Formula	Functional	Remark	Result
MgCl₂ (0001)/Sc₂S₃ (001) junction	r2SCAN+rVV10	-	work of separation W_sep 0.210 J/m2; shortest distance across the interface 3.13 Å; dipole potential step across the interface -0.533 eV
TaO₂ (110)/BAs (111)A junction, fit 3	r2SCAN+rVV10	this method failed a lab check: work of separation	work of separation W_sep 1.70 J/m2
Fe (100)/NaF (100) junction	r2SCAN+rVV10	this method failed a lab check: work of separation	work of separation W_sep 0.364 J/m2
Im-3m W(110) on F-43m AlSb(110)	r2SCAN+rVV10	this method failed a lab check: work of separation	work of separation W_sep 2.49 J/m2
FeNi₃ (100)/InI (010) junction	r2SCAN+rVV10	this method failed a lab check: work of separation	work of separation W_sep 1.42 J/m2
Re (0001)/MnPt (101) junction	r2SCAN+rVV10	-	work of separation W_sep 4.64 J/m2; shortest distance across the interface 2.79 Å; contact potential difference (CPD) 0.0806 eV
KCl (100)/SrTiO₃ (100) junction	r2SCAN+rVV10	-	work of separation W_sep 0.380 J/m2; shortest distance across the interface 2.67 Å; dipole potential step across the interface -0.441 eV
F-43m AlSb(110) on R-3m RbSmS2(10-14)	r2SCAN+rVV10	-	work of separation W_sep 0.506 J/m2; shortest distance across the interface 2.35 Å; dipole potential step across the interface 1.58 eV